Simulation summary

trigonal AlIn₂Sc₃N₆ (P3m1), +0.75% (0001) biaxial strain; DFT (PBEsol); lattice strain perpendicular to the (0001) planes: -0.355 %
rhombohedral VNb₂HfC₄ (R3m), -1% (0001) biaxial strain; DFT (PBE); lattice strain perpendicular to the (0001) planes: 0.659 %
rhombohedral Sn₂AlInO₆ (R3), +1% (0001) biaxial strain; DFT (PBEsol); lattice strain perpendicular to the (0001) planes: -1.018 %
hexagonal MoSeTe (P6̄m2), +1% (0001) biaxial strain; rev-vdW-DF2; lattice strain perpendicular to the (0001) planes: -0.481 %
GaAlP2 (R3m), -1.5% biaxial strain in the (0001) plane; DFT (PBE); lattice strain perpendicular to the (0001) planes: 0.532 %
trigonal Ga₅InAs₅Sb (P3m1), -1.2% (0001) biaxial strain; DFT (r2SCAN); lattice strain perpendicular to the (0001) planes: 0.471 %
trigonal Ni₂CoSi₆ (P3̄m1), -1.5% (0001) biaxial strain; DFT (PBE); lattice strain perpendicular to the (0001) planes: 0.993 %
trigonal CuCo (P3m1), +1% (0001) biaxial strain; DFT (PBE); lattice strain perpendicular to the (0001) planes: -0.599 %
trigonal FeMnTe₂ (P3̄m1), -1% (0001) biaxial strain; DFT (PBEsol); lattice strain perpendicular to the (0001) planes: 0.827 %
2H-zinc selenide, +1.5% (0001) biaxial strain; DFT (PBEsol); lattice strain perpendicular to the (0001) planes: -0.905 %
rhombohedral Zn₂HgO₃ (R3), +2.4% (0001) biaxial strain; DFT (PBEsol); lattice strain perpendicular to the (0001) planes: -2.347 %
trigonal HgCd₂F₆ (P3̄m1), -3% (0001) biaxial strain; DFT (r2SCAN); lattice strain perpendicular to the (0001) planes: 4.576 %
Al3NP2 (P3m1), -1.5% biaxial strain in the (0001) plane; DFT (PBE); lattice strain perpendicular to the (0001) planes: 0.763 %
CuPt-ordered GaInSb₂ (R3m), +1% (0001) biaxial strain; DFT (PBEsol); lattice strain perpendicular to the (0001) planes: -0.621 %
rhombohedral Al₂InSc₂N₅ (R3̄m), +1.5% (0001) biaxial strain; DFT (PBEsol); lattice strain perpendicular to the (0001) planes: -0.597 %
rhombohedral Sn₄GeSeTe₄ (R3m), +2.4% (0001) biaxial strain; DFT (PBEsol); lattice strain perpendicular to the (0001) planes: -2.628 %
WS2 (P63/mmc), +3% biaxial strain in the (0001) plane; PBE+D3(BJ); lattice strain perpendicular to the (0001) planes: -0.924 %
trigonal ZnMgO₂ (P3m1), -3% (0001) biaxial strain; DFT (PBEsol); lattice strain perpendicular to the (0001) planes: 3.140 %
rhombohedral Mo₄Te₃ (R3̄m), +0.8% (0001) biaxial strain; DFT (PBE); lattice strain perpendicular to the (0001) planes: -0.337 %
Cr3Co3Ir2 (P-6m2), -0.8% biaxial strain in the (0001) plane; DFT-LDA; lattice strain perpendicular to the (0001) planes: 0.513 %
trigonal GeSi₃ (P3m1), +1.5% (0001) biaxial strain; DFT (PBE); lattice strain perpendicular to the (0001) planes: -0.428 %
rhombohedral FeMgO₃ (R3̄), +1.5% (0001) biaxial strain; DFT (PBE); lattice strain perpendicular to the (0001) planes: -1.168 %
rhombohedral Ga₃In₂N₅ (R3m), +1% (0001) biaxial strain; DFT (PBEsol); lattice strain perpendicular to the (0001) planes: -0.513 %
rhombohedral Al₃NiCo (R3m), -1% (0001) biaxial strain; DFT (PBEsol); lattice strain perpendicular to the (0001) planes: 1.117 %